DFT results

crystal & symmetry & case & method & result \\
\hline
Ru7Ir3 & P3m1 & +3.38% shear strain between [11-20] and [1-100] & DFT-PBEsol & mean nearest-neighbour (NN) spacing 2.623 angstrom; shortest Ru–X distance (X in the first shell) 2.590 angstrom; first-shell Ru bond distance (max.) 2.741 angstrom \\
hexagonal O$_3$ScY & #194 & fixed ScInO$_3$ cell & DFT-PBE & mean nearest-neighbour (NN) spacing 2.144 angstrom; mean distance d$_{avg}$ of the 5 nearest atoms from the Y site 2.106 angstrom \\
rhombohedral As$_4$CdIn$_4$S & #160 & fixed Y$_4$CdAs$_4$S cell & DFT-PBE & mean nearest-neighbour (NN) spacing 2.731 angstrom; mean distance d$_{avg}$ of the 4 nearest atoms from the In site 2.764 angstrom \\
trigonal GeSe$_6$Sn$_2$ & #162 & +2.4% biaxial strain in (0001), no Poisson relaxation & r²SCAN+D3(BJ) & mean nearest-neighbour (NN) spacing 2.636 angstrom; shortest Sn–X distance (X in the first shell) 2.732 angstrom; first-shell Sn bond distance (max.) 2.732 angstrom \\
monoclinic O$_8$Si$_3$Ti & #12 & fixed TiGe$_3$O$_8$ cell & DFT-PBE & mean nearest-neighbour (NN) spacing 1.871 angstrom; mean distance d$_{avg}$ of the 6 nearest atoms from the Si site 1.900 angstrom \\
GaAl3O6 & R3 & +2.25% shear strain between [1-100] and [11-20] & DFT-PBE & mean nearest-neighbour (NN) spacing 1.881 angstrom; shortest Ga–X distance (X in the first shell) 1.920 angstrom; first-shell Ga bond distance (max.) 2.129 angstrom \\
SSeTi & - & sheet & DFT-PBE & mean nearest-neighbour (NN) spacing 2.461 angstrom; geometric thickness (center to center of the outermost atoms) 3.208 angstrom; lattice parameter a 3.464 angstrom; b-axis length 18.06 angstrom; mean distance d$_{avg}$ of the 6 nearest atoms from the Ti site 2.498 angstrom \\
tetragonal O$_6$Pb$_2$SnTi & #123 & fixed Ba$_2$TiSnO$_6$ cell & DFT-PBEsol & mean nearest-neighbour (NN) spacing 2.159 angstrom; mean distance d$_{avg}$ of the 12 nearest atoms from the Pb site 2.867 angstrom \\
tetragonal InPPt$_5$ & #123 & +1.5% biaxial strain in (001), no Poisson relaxation & DFT-PBEsol & mean nearest-neighbour (NN) spacing 2.565 angstrom; shortest In–X distance (X in the first shell) 2.835 angstrom; first-shell In bond distance (max.) 2.880 angstrom \\
Si & Ia-3 & +2% biaxial strain in the (001) plane, other dimensions held & DFT-PBE & mean nearest-neighbour (NN) spacing 2.345 angstrom; shortest Si–X distance (X in the first shell) 2.345 angstrom; first-shell Si bond distance (max.) 2.440 angstrom \\
rhombohedral NaO$_2$Rh & #166 & fixed AgRhO$_2$ cell & DFT-PBEsol & mean nearest-neighbour (NN) spacing 2.047 angstrom; mean distance d$_{avg}$ of the 2 nearest atoms from the Na site 2.104 angstrom \\
rhombohedral HgTe$_2$Zn & #160 & +3% biaxial strain in (0001), no Poisson relaxation & DFT-PBEsol & mean nearest-neighbour (NN) spacing 2.725 angstrom; shortest Hg–X distance (X in the first shell) 2.834 angstrom; first-shell Hg bond distance (max.) 2.839 angstrom \\